crystal, symmetry, method, calculated band gap [eV]
Ga2GeTe, I-42d, r2SCAN+rVV10, 0.8